DFT results

bare TiN(100), tricarbonyl(trimethylenemethane)ruthenium adsorbed on a full inhibitor layer of dichlorodimethylsilane (bound by SiMe2Cl2 → SiC2H6Cl* + Cl*; 1.7 per nm²), less one molecule per cell,, 1.78 nm² cell by optB88-vdW//r2SCAN+rVV10 (remark: not checked against measurements; its electronic state is in doubt) => molecular adsorption energy (negative if bound) -1.16 eV
amorphous HfO2 with 6.7 OH per nm², carrying the product of O-H* + Mo(NMe2)4 → O-Mo(NMe2)3* + HNMe2, reaction Mo(NMe2)3* + H2 → MoH(NMe2)2* + HNMe2, 1.19 nm² cell, gas at 10 Pa by transition-state theory on HSE06-D3(BJ)//r2SCAN+rVV10 (remark: not checked against measurements; one patch of a glass that a learned potential made; the precursor's own reaction is doubtful) => log10 of the net rate per site in s⁻¹, ignoring competing reactions (150 °C) -6.2, log10 of the net rate per site in s⁻¹, ignoring competing reactions (250 °C) -4.5, log10 of the net rate per site in s⁻¹, ignoring competing reactions (350 °C) -3.3, log10 of the net rate per site in s⁻¹, ignoring competing reactions (450 °C) -2.5
bare Ru(0001), reaction [C4H9S]* + SiH(NMe2)3 → NMe2* + [C4H9S]SiH(NMe2)2 (SiH(NMe2)3 = tris(dimethylamino)silane) at a full inhibitor layer of butanethiol (bound by BuSH → C4H9S* + ½ H2; 5.7 per nm²), less one molecule per cell,, 1.57 nm² cell by r2SCAN+rVV10 (remark: not checked against measurements; from a constrained structure, not a true saddle) => transition-state energy (relative to the separated reactants) 3.87 eV, activation barrier (from the adsorbed state) 4.47 eV
amorphous SiO₂ with a surface F density of 4.1 nm⁻², reaction F* + MoOCl4 → MoOFCl4* (bound by one of its O in the place of that F), 1.45 nm² surface unit cell, gas-phase pressure of 10 Pa by transition-state theory on r2SCAN+rVV10 (remark: this method missed its lab check on sticking probabilities; one patch of a glass that a learned potential made; the product can fall back, so it assumes a further step that takes 1 s; the slab has a lower form; with estimated vibrations) => log10 of the net rate per site in s⁻¹, ignoring competing reactions (150 °C) -15.6, log10 of the net rate per site in s⁻¹, ignoring competing reactions (250 °C) -15.3, log10 of the net rate per site in s⁻¹, ignoring competing reactions (350 °C) -15.1, log10 of the net rate per site in s⁻¹, ignoring competing reactions (450 °C) -14.9
clean (110) surface of tungsten, MoO2Br2 adsorbed, 1.13 nm² surface unit cell, gas-phase pressure of 10 Pa by transition-state theory on optB88-vdW//r2SCAN+rVV10 (remark: not checked against measurements; a lower, reacted state exists) => log10 of the equilibrium fractional coverage by the intact molecule, ignoring reactions (250 °C) 0.0
bare Co(0001), reaction CoCp(CO)2 → Co(CO)2* + C5H5* (CoCp(CO)2 = dicarbonyl(cyclopentadienyl)cobalt) at a full inhibitor layer of (dimethylamino)trimethylsilane (bound by SiMe3(NMe2) → SiC5H14N* + ½ H2; 2.0 per nm²), less one molecule per cell,, 1.47 nm² cell by r2SCAN+rVV10 (remark: not checked against measurements; from a constrained structure, not a true saddle; other bonds change too) => transition-state energy (relative to the separated reactants) -1.84 eV, activation barrier (from the adsorbed state) 0.96 eV, shift of the transition-state energy by the inhibitor (inhibited less uninhibited surface, each at its best site) 0.85 eV
amorphous Si3N4 with 4.3 NH2 and 4.3 NH per nm², carrying the product of N-H* + CoCp2 → N-Co(C5H5)* + CpH, H2 adsorbed, 1.16 nm² cell by r2SCAN+rVV10 (remark: a bond of the adsorbed molecule is much longer than in the gas; includes a rearrangement of the surface; one patch of a glass that a learned potential made; the precursor's own reaction is doubtful; the reference surface relaxed to a lower form; the slab has a lower form) => shortest distance from the molecule's H to the surface's Co 1.54 Å, elongation of the molecule's most stretched H-H bond on adsorption 20 %, net Bader charge of the adsorbed molecule -0.04 e
bare Pt(111), reaction C4H10O3P* → C4H9O3P + H* at a full inhibitor layer of butylphosphonic acid (bound by BuPO3H2 → PC4H10O3* + ½ H2; 4.8 per nm²), 1.67 nm² cell by transition-state theory on rev-vdW-DF2//r2SCAN+rVV10 (remark: r2SCAN+rVV10 missed its lab check on layers' densities and losses; other bonds change too; the reference surface relaxed to a lower form) => Arrhenius activation energy of desorption of the gaseous product (250 °C) 2.26 eV, log10 of the rate constant of desorption of the gaseous product in s⁻¹ (250 °C) -0.5
H-capped germanium (100)-(2×1) surface, one H on each atom of the dimers, aniline adsorbed, slab cell with a surface area of 1.28 nm² by ωB97M-V//r2SCAN+rVV10 (remark: not checked against measurements) => molecular adsorption energy (negative if bound) -0.47 eV
(0001) facet of hexagonal La₂O₃ bearing 10.0 hydroxyl (OH) groups per square nanometer, reaction O-H* + Hf(NMe2)4 → O-Hf(NMe2)3* + HNMe2 (Hf(NMe2)4 = tetrakis(dimethylamido)hafnium) at a full inhibitor layer of butanethiol (bound by BuSH + OH* → C4H9S* + H2O; 5.8 per nm²), less one molecule per cell,, 1.20 nm² surface unit cell, gas-phase pressure of 10 Pa by transition-state theory on ωB97M-V//r2SCAN+rVV10 (remark: not checked against measurements; from a constrained structure, not a true saddle; the slab has a lower form; the surface has many forms, and lower ones may exist; with estimated vibrations) => log10 of the rate constant of the reaction from the adsorbed state in s⁻¹ (250 °C) -39.8
clean (111) surface of copper, reaction [C4H9S]* + AlH3(NMe3) → [C4H9S]AlH3* + NMe3 (AlH3(NMe3) = trihydrido(trimethylamine)aluminium) at a full inhibitor layer of butanethiol (bound by BuSH → C4H9S* + ½ H2; 6.1 per nm²), slab cell with a surface area of 1.48 nm² by optB88-vdW//r2SCAN+rVV10 (remark: not checked against measurements; a higher saddle may lie on the way) => transition-state energy (relative to the separated reactants) 2.10 eV, activation barrier (from the adsorbed state) 2.49 eV
bare C54-TiSi2(001), reaction C2H5O* → C2H4 + OH* at a full inhibitor layer of ethanol (bound by EtOH → C2H5O* + H*; 5.1 per nm²), 1.57 nm² cell by transition-state theory on r2SCAN+rVV10 (remark: this method missed its lab check on layers' densities and losses; a lower path may exist; the slab has a lower form) => Arrhenius activation energy of the forward reaction (250 °C) 1.48 eV, log10 of the prefactor of the forward reaction in s⁻¹ (250 °C) 12.8, log10 of the rate constant of the forward reaction in s⁻¹ (250 °C) -1.4, log10 of the reverse rate constant in s⁻¹ (250 °C) 4.6
Si(100)-(2×1), with one H on each dimer atom, carrying the product of Ru(PhEt)(Et-chd) → Ru(PhEt)* + Et-chd, H2 adsorbed, 1.18 nm² surface unit cell, gas-phase pressure of 10 Pa by transition-state theory on rev-vdW-DF2//r2SCAN+rVV10 (remark: not checked against measurements; the precursor's own reaction is doubtful) => log10 of the equilibrium fractional coverage by the intact molecule, ignoring reactions (250 °C) -7.3
clean (110) surface of molybdenum, triisobutylaluminium adsorbed on a full inhibitor layer of aniline (bound by aniline → C6H6N* + ½ H2; 2.6 per nm²), less one molecule per cell,, slab cell with a surface area of 1.54 nm² by optB88-vdW//r2SCAN+rVV10 (remark: not checked against measurements) => molecular adsorption energy (negative if bound) -1.86 eV
amorphous MoO₃ with 4.1 OH/nm² (model of the native oxide on Mo), reaction O-H* + MoCl5 → O-MoCl4* + HCl at a full inhibitor layer of bis(dimethylamino)dimethylsilane (bound by SiMe2(NMe2)2 + H* → SiC4H12N* + C2H7N; 2.0 per nm²), less one molecule per cell,, slab cell with a surface area of 1.46 nm² by optB88-vdW//r2SCAN+rVV10 (remark: not checked against measurements; one patch of a glass that a learned potential made; the reference layer relaxed to a lower form; the top may be a constrained point on the way into the layer) => transition-state energy (relative to the separated reactants) -1.14 eV, shift of the transition-state energy by the inhibitor (inhibited less uninhibited surface, each at its best site) -0.70 eV